Calculated properties

We ran r2SCAN on Y2RhPt3Al4 [P-4m2] and found that its nearest neighbours (Pt–Al) is 2.44 Å, its nearest neighbours (Rh–Al) is 2.46 Å and its nearest neighbours (Y–Pt) is 3.20 Å.
When Sr3Pt7Ag2 [R-3m] is calculated with r2SCAN, the interband ε2 (3 eV) is 10 and the interband ε2 (5 eV) is 5.0.